Computed values

## Cs2SeBr6 (Fm-3m, No. 225), +1.2% uniaxial strain along [111]
PBE+D3 results
theoretical lowest direct bandgap: 1.899 eV

## Ta3NbO10 (tantalum niobium oxide) (Amm2, No. 38)
WC results
theoretical lowest direct bandgap: 2.798 eV

## rock-salt MgSe (Fm-3m), +1.2% biaxial strain in the (111) plane
PBE+D4 results
theoretical lowest direct bandgap: 2.170 eV
expt.: unstrained MgSe (zincblende, F-43m): band gap 4.0 eV

## CsRbSnF6 (cesium rubidium tin fluoride) (P3m1, No. 156), on the lattice of CsRbTiF6
optB88-vdW results
theoretical lowest direct bandgap: 5.617 eV